Formula & Symmetry & Method & ΔE$_f$ [eV/atom] \\
\hline
SmFeCo$_3$B & P6/mmm & DFT-r2SCAN & -0.21 \\
AuGeP & P2$_1$3 & r2SCAN+rVV10 & -0.03 \\
VMoCoAgZnSi & P$\bar{1}$ & DFT-r2SCAN & -0.22 \\
CaZrO & P4/nmm & DFT-r2SCAN & -2.10 \\
Cu2ZrO5 & I4/mcm & DFT-r2SCAN & -1.47 \\
Cu$_4$WO$_5$ & Pma2 & DFT-r2SCAN & -1.20 \\
Pd$_3$InAs$_3$ & Pca2$_1$ & r2SCAN+rVV10 & -0.38 \\
ThBe$_2$C$_2$ & I4/mcm & DFT-r2SCAN & -0.31 \\
LiYV2O6 & P42/nmc & DFT-r2SCAN & -2.91 \\
PtSi$_2$O$_6$ & C2/c & DFT-r2SCAN & -2.09 \\
SrGdCoMnO$_6$ & P1 & r2SCAN+U & -2.50 \\
ZnGeSiO$_5$ & P$\bar{1}$ & DFT-r2SCAN & -2.19 \\